crystal & symmetry & case & method & remark & result \\
\hline
the aqueous equilibrium [Si(OH)4] + C9H7NO ⇌ [Si(C9H6NO)(OH)3] + H2O & - & ligand, in any protonation state: 8-hydroxyquinolinate & DLPNO-CCSD(T)/CBS//B3LYP-D4 plus ωB97M-V/SMD solvation with no outer waters & not checked against measurements, and ωB97M-V/SMD's mean absolute error on binding constants is 8.1 log units & logarithm of the equilibrium constant (log_10 K) at 25 °C -3.3 \\
bare RuAl(110) & - & Cl atom (bonded to Al and 2 Ru of the surface) of reacted SiH3Cl (split into SiH (on Ru), 2 × H (on Ru) and Cl (on Al and Ru)), coverage 1.00 per nm² & r2SCAN+rVV10 & other products may be lower & Cl(adsorbate)-Al(surface) bond distance 2.43 Å; d_min(Cl_ads–Ru_surf) 2.48 Å; Cl-Ru bond length to surface (max) 2.49 Å; height z (z = 0 at the top heavy atom of the adsorbate-free surface) 1.9 Å \\
Ag & Fm-3m & vanadium on a lattice site & RPBE & - & μ_V of the defect atom (local, > 0 if aligned with the cell moment) 2.88 μB \\
amorphous InGaZnO4 of low density (4.75 g/cm³) & - & O atom (neighbours Ga at 1.85 Å (which has 3 O), Ga at 1.88 Å (4 O), In at 2.16 Å (5 O); 3.07 Å from the defect) at an O vacancy (charge +1; the missing O was bonded to 1 In and 2 Ga; nearest metals Ga at 1.9 Å, In at 2.2 Å, Ga at 2.6 Å, Zn at 3.2 Å and Zn at 3.3 Å) & HSE06 on r2SCAN geometries & a learned potential made the glass; this form is never the stable one in HSE06 & atomic s spin population ρs in the PAW sphere 0.007 electrons; p contribution to the atom's net spin in its projector augmented-wave (PAW) sphere 0.039 electrons \\